DFT results

La3Zn2Sn2 (space group Immm) by r2SCAN => volume 28.6 Å³ per atom